Calculated properties

RuFeS$_{4}$ (space group No. 10), neutral Fe-on-Ru antisite, (010) biaxial strain ε = +1.5% (indexed on the ordered crystal's axes), 24 atoms per cell by HSE → calculated width of the largest electronic gap close to E$_{F}$ 1.899 eV, calculated energy separation between the highest filled and lowest empty states 1.899 eV